First-principles data

1. ZrIn<sub>2</sub>Ga (I4/mmm, tetragonal): WC density of states within about 0.2 eV of the Fermi level 0.303 states/eV per atom, mean Fermi velocity 7.226 10⁵ m/s
2. Mg<sub>2</sub>GaGe (Amm2, orthorhombic): PBEsol+SOC density of states within about 0.2 eV of the Fermi level 0.215 states/eV per atom, mean Fermi velocity 8.291 10⁵ m/s
3. ordered Sn<sub>1.5</sub>Si<sub>1.5</sub>Pb (Amm2, orthorhombic), under 3 GPa: PBEsol density of states within about 0.2 eV of the Fermi level 0.140 states/eV per atom
4. Hf<sub>2</sub>CN (Pmma, orthorhombic): rMS-RPBEl density of states within about 0.2 eV of the Fermi level 0.354 states/eV per atom
5. Cu2GaFeTe4 (I-4): PBEsol density of states within about 0.2 eV of the Fermi level 0.635 states/eV per atom, spin polarisation near the Fermi level -23.48 %, largest spin moment on one atom 2.846 μB
6. SiGe4C (P3m1): PBEsol density of states within about 0.2 eV of the Fermi level 0.099 states/eV per atom, shear modulus (Hill average) 54.55 GPa, Young's modulus (Hill average) 135.5 GPa, elastic constant C11 154.7 GPa, elastic constant C12 53.85 GPa, elastic constant C13 42.18 GPa
7. Rh<sub>3</sub>Zn (P4/mmm, tetragonal), constrained to the Cu<sub>3</sub>Zn lattice: r2SCAN density of states within about 0.2 eV of the Fermi level 0.948 states/eV per atom, mean Fermi velocity 3.662 10⁵ m/s, Drude plasma energy (mean over directions) 6.547 eV, Drude plasma energy (in the basal plane) 7.093 eV, Drude plasma energy (along c) 5.287 eV, resistivity times mean free path, ρλ (mean over directions) 6.379 10⁻¹⁶ Ω m²
8. WRu<sub>3</sub>Si<sub>4</sub> (R3, rhombohedral): HISS density of states within about 0.2 eV of the Fermi level 0.267 states/eV per atom
9. Co<sub>2</sub>GaGe (Fm-3m, cubic): TM density of states within about 0.2 eV of the Fermi level 0.354 states/eV per atom, mean Fermi velocity 5.591 10⁵ m/s, spin polarisation near the Fermi level 33.37 %, largest spin moment on one atom 0.708 μB
10. L10 PdCu (P4/mmm): r2SCAN density of states within about 0.2 eV of the Fermi level 0.807 states/eV per atom, mean Fermi velocity 3.433 10⁵ m/s
11. Pd<sub>3</sub>Si<sub>2</sub> (R-3m, rhombohedral), ε<sub>biax</sub> = +2.4% in the (0001) plane: MS2 density of states within about 0.2 eV of the Fermi level 0.495 states/eV per atom
12. Ti<sub>2</sub>Pt (I4/mmm, tetragonal): PBEsol density of states within about 0.2 eV of the Fermi level 0.602 states/eV per atom, mean Fermi velocity 4.672 10⁵ m/s, shear modulus (Hill average) 79.19 GPa, Young's modulus (Hill average) 206.7 GPa, elastic constant C11 259.5 GPa, elastic constant C12 145.1 GPa
13. MgTiPtCu (F-43m, cubic), constrained to the MgTiPtPd lattice: WC density of states within about 0.2 eV of the Fermi level 0.837 states/eV per atom, mean Fermi velocity 3.065 10⁵ m/s
14. MnCo2Zn4 (R-3m): WC density of states within about 0.2 eV of the Fermi level 0.573 states/eV per atom, spin polarisation near the Fermi level -2.20 %, largest spin moment on one atom 3.096 μB
15. TaAl (P-6m2, hexagonal): HSE06 density of states within about 0.2 eV of the Fermi level 0.326 states/eV per atom, mean Fermi velocity 7.867 10⁵ m/s
16. MgPdCuSi (F-43m, cubic): LDA density of states within about 0.2 eV of the Fermi level 0.257 states/eV per atom, mean Fermi velocity 9.769 10⁵ m/s